DFT results

Formula & Space group & Case & lab value & Functional & Remark & Result \\
\hline
B2 Li2 S5 & Cmcm, #63 & point defect C_B, 1-in-8 replacement & - & r2SCANh & - & calculated maximum bandgap in the neighbourhood of the Fermi energy 1.736 eV; calculated gap between the highest occupied and lowest unoccupied levels 1.736 eV; total spin moment per cell 1 μB; largest local magnetic moment (spin contribution) 0.376 μB \\
Ba2AuO2I & R-3m & - & - & RS-DDH & - & calculated maximum bandgap in the neighbourhood of the Fermi energy 4.239 eV; calculated gap between the highest occupied and lowest unoccupied levels 4.239 eV \\
F6 Fr1 Rh1 & R-3, #148 & point defect Cl_F, 1-in-18 replacement & - & HISS & doubtful & calculated maximum bandgap in the neighbourhood of the Fermi energy 2.320 eV \\
SiO2 & P21 & Pd substituting for Si (site 2 of 2), 1 in 16 & undoped SiO2 (amorphous, fused silica): band gap 9.0 eV (298 K) & DFT-r2SCAN & - & calculated maximum bandgap in the neighbourhood of the Fermi energy 2.456 eV; calculated gap between the highest occupied and lowest unoccupied levels 0.746 eV \\
Br2 Cs1 F1 Sn1 & P-1, #2 & neutral point defect V_Br (site 1 of 2), 30-atom supercell & - & DFT-HSE06 & - & calculated maximum bandgap in the neighbourhood of the Fermi energy 1.970 eV; calculated gap between the highest occupied and lowest unoccupied levels 1.354 eV; total spin moment per cell 1 μB; largest local magnetic moment (spin contribution) 0.092 μB \\
C1 Si4 Sn1 & P3m1, #156 & - & - & DFT-HSE06 & - & calculated maximum bandgap in the neighbourhood of the Fermi energy 0.542 eV; calculated gap between the highest occupied and lowest unoccupied levels 0.542 eV \\
Ga1 K1 Sb4 & Pnma, #62 & - & - & DFT-HSE06 & - & calculated maximum bandgap in the neighbourhood of the Fermi energy 0.749 eV; calculated gap between the highest occupied and lowest unoccupied levels 0.749 eV \\
Cu3 Se3 Y1 & R-3, #148 & point defect Mg_Cu, 1-in-12 replacement & undoped Cu3 Se3 Y1 (trigonal, P-3): band gap 0.88 eV (thermal gap from conductivity) & DFT-HSE06 & doubtful & calculated maximum bandgap in the neighbourhood of the Fermi energy 1.886 eV; total spin moment per cell 0.250 μB; largest local magnetic moment (spin contribution) 0.056 μB \\